First-principles data

r2SCAN+SOC run on AgAcPH in P4/nmm (remark: doubtful: it includes the strain energy of another functional's geometry) finished: formation energy from the elements = -0.84 eV/atom
HSE06 run on Cu3BiSe4 in P-43m (remark: doubtful: it includes the strain energy of another functional's geometry) finished: formation energy from the elements = -0.23 eV/atom
rVV10 run on Ta2CSe2 in R-3m finished: formation energy from the elements = -0.74 eV/atom
PET-OMat-S (machine-learned potential) run on InGaAl2Sb2As2 in Cm finished: formation energy from the elements = -0.23 eV/atom
r2SCAN run on Rb2PbCd2S4 in C2/m finished: formation energy from the elements = -1.00 eV/atom
MACE-MPA-0 (machine-learned potential) run on Co2AgSi2 in P4/mbm finished: formation energy from the elements = -0.27 eV/atom
LDA run on BaCdTiSe4 in P4/nbm finished: formation energy from the elements = -1.19 eV/atom
LDA run on Ag2ZnGeSe4 in I-42m finished: formation energy from the elements = -0.24 eV/atom
rVV10 run on Ba2SrMg2Bi4 in C2/m (remark: doubtful: it includes the strain energy of another functional's geometry) finished: formation energy from the elements = -0.72 eV/atom
r2SCAN+rVV10+SOC run on In4AlAs4Sb in R3m finished: formation energy from the elements = -0.33 eV/atom
r2SCAN run on Sr3CaZn2 in P4/mmm finished: formation energy from the elements = -0.12 eV/atom
PBEsol run on In2PSb in R3m finished: formation energy from the elements = -0.09 eV/atom
PET-OMat-S (machine-learned potential) run on HfZrSSe2Te in P1 (remark: doubtful: it includes the strain energy of another functional's geometry) finished: formation energy from the elements = -1.27 eV/atom
vdW-DF-cx run on Si2C3 in C2/m (remark: doubtful: it includes the strain energy of another functional's geometry) finished: formation energy from the elements = 0.57 eV/atom
MACE-MPA-0 (machine-learned potential) run on K3RbCl4 in Cmmm finished: formation energy from the elements = -2.05 eV/atom
PBEsol run on Fe4Zn3GaAl4 in Imm2 finished: formation energy from the elements = -0.14 eV/atom